DFT results

compound & space group & case & theory & remark & specific surface energy [J m⁻²] \\
\hline
ScNbInC & No. 186 & (10-10) facet, 5.6 Å thick film & PBEsol & doubtful: it includes the strain energy of another functional's geometry & 2.2 \\
Cu$_{2}$NiSn & No. 63 & (001) facet, 6.5 Å thick film & PBE & - & 1.0 \\
HfZrCN & No. 160 & (11-20) facet, 6.5 Å thick film & MACE-MPA-0 (machine-learned potential) & - & 2.8 \\
rock salt TiN & - & (001) facet, 18.9 Å thick film & LDA & doubtful: it includes the strain energy of another functional's geometry & 1.7 \\
PdNiSn2 & Pmn21 & (100) surface, 5.8 Å film & PET-OMat-S (machine-learned potential) & - & 1.0 \\
MgZnO2 & R-3m & (11-20) surface, 4.5 Å film & PBE & doubtful: it includes the strain energy of another functional's geometry & 2.1 \\
alpha′-CoFe & - & (110) facet, 5.9 Å thick film & MEAM (force field) & - & 2.5 \\
TiW$_{6}$ & No. 12 & (110) facet, 13.0 Å thick film & PBEsol & - & 3.8 \\
AgCuAl & R3m & (11-20) surface, 7.2 Å film & PET-MAD-S 1.6 (machine-learned potential) & - & 1.1 \\
Ti2HfCN2 & I4/mmm & (110) surface, 6.6 Å film & PBE & - & 1.2 \\
neighborite (NaMgF$_{3}$) & - & (001) facet, 8.0 Å thick film & PET-OMat-S (machine-learned potential) & - & 0.6 \\
AgCuSn & No. 139 & (100) facet, 4.1 Å thick film & PET-OMat-S (machine-learned potential) & - & 0.7 \\
PdNiGeSi & No. 11 & (010) facet, 5.2 Å thick film & PBE & - & 1.2 \\
FeB-type ZrSi & - & (010) facet, 3.8 Å thick film & PBEsol & - & 2.1 \\
Ga2AlSbAs2 & I-4m2 & (100) surface, 8.2 Å film & PBE & doubtful: it includes the strain energy of another functional's geometry & 0.5 \\
NiSi & No. 59 & (010) facet, 4.9 Å thick film & PBE & - & 1.6 \\